First-principles data

Compound & Space group & Functional & Result \\
\hline
Cs$_{4}$LiNp$_{3}$O$_{12}$ & I4/mmm & r²SCAN+U & 5p-projected electron count per Cs site in the occupied bands 5.9; band center ε_5p − E$_{VBM}$ of occupied Cs states -6.09 eV; 6d-projected electron count per Np site in the occupied bands 1.7; band center ε_6d − E$_{VBM}$ of occupied Np states -3.19 eV; 5f-projected electron count per Np site in the occupied bands 3.6; band center ε_5f − E$_{VBM}$ of occupied Np states -1.61 eV \\
Gd$_{6}$Co$_{2}$Al & Immm & r²SCAN & 3p-projected electron count per Al site in the occupied bands 2.4; occupied Al 3p band center relative to the Fermi level -1.48 eV \\
LaRhPd$_{4}$ & Cmmm & r²SCAN & 5d-projected electron count per La site in the occupied bands 1.9; occupied La 5d band center relative to the Fermi level -2.64 eV; 4f-projected electron count per La site in the occupied bands 0.2; occupied La 4f band center relative to the Fermi level -2.02 eV; 4d-projected electron count per Rh site in the occupied bands 8.3; occupied Rh 4d band center relative to the Fermi level -2.02 eV \\
Zr$_{3}$Rh$_{2}$IrZn$_{3}$ & P$\bar{6}$2m & r²SCAN & 3d-projected electron count per Zn site in the occupied bands 9.9; occupied Zn 3d band center relative to the Fermi level -7.24 eV \\
Li$_{3}$Mn$_{2}$TaS$_{6}$ & C2/m & r²SCAN & 3d-projected electron count per Mn site in the occupied bands 5.3; band center ε_3d − E$_{VBM}$ of occupied Mn states -2.89 eV; 5d-projected electron count per Ta site in the occupied bands 3.4; 3p-projected electron count per S site in the occupied bands 5.0; band center ε_3p − E$_{VBM}$ of occupied S states -3.34 eV \\
Mn2Si(P2O7)2 & C2/c & r²SCAN+U & 2p-projected electron count per O site in the occupied bands 4.9; band center ε_2p − E$_{VBM}$ of occupied O states -4.56 eV \\
C$_{15}$H$_{13}$KN$_{2}$OS$_{2}$ & P$\bar{1}$ & r²SCAN+rVV10 & 3p-projected electron count per K site in the occupied bands 6.0; band center ε_3p − E$_{VBM}$ of occupied K states -12.22 eV; 2p-projected electron count per C site in the occupied bands 2.6; band center ε_2p − E$_{VBM}$ of occupied C states -5.57 eV; 2p-projected electron count per O site in the occupied bands 4.2; band center ε_2p − E$_{VBM}$ of occupied O states -5.50 eV \\
Sr$_{2}$IrSi & Amm2 & r²SCAN & 5d-projected electron count per Ir site in the occupied bands 8.5; occupied Ir 5d band center relative to the Fermi level -2.39 eV; 3p-projected electron count per Si site in the occupied bands 3.4; occupied Si 3p band center relative to the Fermi level -2.72 eV \\
Nb$_{3}$FeN & Cmcm & r²SCAN & 4d-projected electron count per Nb site in the occupied bands 4.0; occupied Nb 4d band center relative to the Fermi level -2.64 eV; 3d-projected electron count per Fe site in the occupied bands 6.7; occupied Fe 3d band center relative to the Fermi level -2.42 eV; 2p-projected electron count per N site in the occupied bands 4.0; occupied N 2p band center relative to the Fermi level -6.01 eV \\
HfZr2IrAu2Al3 & Amm2 & r²SCAN & 5d-projected electron count per Au site in the occupied bands 9.4; occupied Au 5d band center relative to the Fermi level -5.70 eV; 3p-projected electron count per Al site in the occupied bands 2.5; occupied Al 3p band center relative to the Fermi level -3.29 eV \\
BaCu$_{2}$As$_{2}$ & P4/mmm & r²SCAN & 4p-projected electron count per As site in the occupied bands 4.2; occupied As 4p band center relative to the Fermi level -3.66 eV \\
Cs$_{3}$Rb$_{3}$NiF$_{8}$ & R$\bar{3}$m & r²SCAN+U & 5p-projected electron count per Cs site in the occupied bands 5.9; band center ε_5p − E$_{VBM}$ of occupied Cs states -6.48 eV; 4p-projected electron count per Rb site in the occupied bands 6.0; band center ε_4p − E$_{VBM}$ of occupied Rb states -8.72 eV; 3d-projected electron count per Ni site in the occupied bands 8.1; band center ε_3d − E$_{VBM}$ of occupied Ni states -1.42 eV \\
CsRbCaBr$_{4}$ & I4mm & r²SCAN+rVV10 & 5p-projected electron count per Cs site in the occupied bands 6.0; band center ε_5p − E$_{VBM}$ of occupied Cs states -6.50 eV; 4p-projected electron count per Rb site in the occupied bands 6.0; band center ε_4p − E$_{VBM}$ of occupied Rb states -9.29 eV; 4p-projected electron count per Br site in the occupied bands 5.8; band center ε_4p − E$_{VBM}$ of occupied Br states -0.93 eV \\
Ti$_{2}$Fe$_{2}$Ir$_{2}$InGa & P$\bar{4}$m2 & r²SCAN & 5s-projected electron count per In site in the occupied bands 1.2; occupied In 5s band center relative to the Fermi level -7.06 eV; 5p-projected electron count per In site in the occupied bands 2.7; occupied In 5p band center relative to the Fermi level -3.59 eV; 4s-projected electron count per Ga site in the occupied bands 1.2; occupied Ga 4s band center relative to the Fermi level -7.76 eV \\
K3GaF6 & P21/c & r²SCAN & 2p-projected electron count per F site in the occupied bands 5.7; band center ε_2p − E$_{VBM}$ of occupied F states -0.90 eV \\
Gd$_{5}$Rh$_{3}$ & P6$_{3}$/mcm & r²SCAN & 5d-projected electron count per Gd site in the occupied bands 2.0; occupied Gd 5d band center relative to the Fermi level -2.13 eV; 4f-projected electron count per Gd site in the occupied bands 7.0; occupied Gd 4f band center relative to the Fermi level -5.34 eV; 4d-projected electron count per Rh site in the occupied bands 8.4; occupied Rh 4d band center relative to the Fermi level -2.51 eV \\
Ca$_{2}$MnPt$_{3}$Ge$_{4}$ & P$\bar{4}$m2 & r²SCAN & 4p-projected electron count per Ge site in the occupied bands 3.2; occupied Ge 4p band center relative to the Fermi level -3.56 eV \\
Rb$_{2}$K$_{2}$HgAs$_{2}$ & R$\bar{3}$m & r²SCAN+rVV10 & 4p-projected electron count per Rb site in the occupied bands 6.0; band center ε_4p − E$_{VBM}$ of occupied Rb states -11.94 eV; 3p-projected electron count per K site in the occupied bands 6.0; band center ε_3p − E$_{VBM}$ of occupied K states -14.51 eV; 5d-projected electron count per Hg site in the occupied bands 9.9; band center ε_5d − E$_{VBM}$ of occupied Hg states -7.07 eV \\
TlInCl4 & I41/amd & r²SCAN+rVV10 & 6s-projected electron count per Tl site in the occupied bands 2.0; band center ε_6s − E$_{VBM}$ of occupied Tl states -2.40 eV; 6p-projected electron count per Tl site in the occupied bands 0.7; 5s-projected electron count per In site in the occupied bands 0.8; band center ε_5s − E$_{VBM}$ of occupied In states -6.48 eV; 5p-projected electron count per In site in the occupied bands 1.3 \\
Pd$_{3}$ZnSb$_{8}$ & R$\bar{3}$ & r²SCAN & 5p-projected electron count per Sb site in the occupied bands 3.3; occupied Sb 5p band center relative to the Fermi level -3.03 eV \\
CaCuMnTe3 & P21/m & r²SCAN+rVV10 & 3d-projected electron count per Cu site in the occupied bands 9.8; occupied Cu 3d band center relative to the Fermi level -2.60 eV; 3d-projected electron count per Mn site in the occupied bands 5.4; occupied Mn 3d band center relative to the Fermi level -3.40 eV; 5s-projected electron count per Te site in the occupied bands 1.9; occupied Te 5s band center relative to the Fermi level -11.22 eV \\
NaBC6H3F5 & P21 & r²SCAN+rVV10 & 2p-projected electron count per B site in the occupied bands 2.7; band center ε_2p − E$_{VBM}$ of occupied B states -2.42 eV; 2p-projected electron count per C site in the occupied bands 2.4; band center ε_2p − E$_{VBM}$ of occupied C states -5.40 eV; 1s-projected electron count per H site in the occupied bands 1.0; band center ε_1s − E$_{VBM}$ of occupied H states -3.42 eV \\
LiZn$_{13}$ & Fm$\bar{3}$c & r²SCAN & 3d-projected electron count per Zn site in the occupied bands 10; occupied Zn 3d band center relative to the Fermi level -7.78 eV \\
BaCrCoP$_{2}$ & I$\bar{4}$m2 & r²SCAN & 5p-projected electron count per Ba site in the occupied bands 6.0; occupied Ba 5p band center relative to the Fermi level -13.85 eV; 3d-projected electron count per Cr site in the occupied bands 5.2; occupied Cr 3d band center relative to the Fermi level -2.23 eV; 3d-projected electron count per Co site in the occupied bands 7.9; occupied Co 3d band center relative to the Fermi level -1.95 eV \\
CsRb$_{2}$HgH$_{5}$ & I4/mcm & r²SCAN & 1s-projected electron count per H site in the occupied bands 1.5; band center ε_1s − E$_{VBM}$ of occupied H states -1.91 eV \\
SrIrInSn & R3m & r²SCAN & 5d-projected electron count per Ir site in the occupied bands 8.3; occupied Ir 5d band center relative to the Fermi level -2.26 eV; 5s-projected electron count per In site in the occupied bands 1.3; occupied In 5s band center relative to the Fermi level -5.47 eV; 5p-projected electron count per In site in the occupied bands 2.2; occupied In 5p band center relative to the Fermi level -2.65 eV \\
Sc$_{3}$NiGe$_{3}$ & C2/m & r²SCAN & 4p-projected electron count per Ge site in the occupied bands 3.2; occupied Ge 4p band center relative to the Fermi level -3.11 eV \\
TlMoF6 & C2/m & r²SCAN+U & 2p-projected electron count per F site in the occupied bands 5.5; band center ε_2p − E$_{VBM}$ of occupied F states -4.41 eV \\
KTaTeO$_{6}$ & P$\bar{3}$1c & r²SCAN & 5p-projected electron count per Te site in the occupied bands 1.2; band center ε_5p − E$_{VBM}$ of occupied Te states -4.90 eV; 2p-projected electron count per O site in the occupied bands 4.9; band center ε_2p − E$_{VBM}$ of occupied O states -1.86 eV \\
C$_{13}$H$_{8}$BrNOS & P2$_{1}$ & r²SCAN+rVV10 & 2p-projected electron count per C site in the occupied bands 2.8; band center ε_2p − E$_{VBM}$ of occupied C states -4.84 eV; 1s-projected electron count per H site in the occupied bands 0.7; band center ε_1s − E$_{VBM}$ of occupied H states -5.86 eV; 2p-projected electron count per O site in the occupied bands 4.8; band center ε_2p − E$_{VBM}$ of occupied O states -3.04 eV \\
C$_{10}$H$_{24}$N$_{2}$O$_{4}$ & C2/m & r²SCAN+rVV10 & 2p-projected electron count per C site in the occupied bands 2.8; band center ε_2p − E$_{VBM}$ of occupied C states -4.57 eV; 1s-projected electron count per H site in the occupied bands 0.6; band center ε_1s − E$_{VBM}$ of occupied H states -5.03 eV; 2p-projected electron count per O site in the occupied bands 4.7; band center ε_2p − E$_{VBM}$ of occupied O states -2.85 eV \\
Cs3Mg2Br5Cl2 & I4/mmm & r²SCAN+rVV10 & 5p-projected electron count per Cs site in the occupied bands 6.0; band center ε_5p − E$_{VBM}$ of occupied Cs states -6.55 eV; 4p-projected electron count per Br site in the occupied bands 5.8; band center ε_4p − E$_{VBM}$ of occupied Br states -1.28 eV; 3p-projected electron count per Cl site in the occupied bands 5.8; band center ε_3p − E$_{VBM}$ of occupied Cl states -1.55 eV \\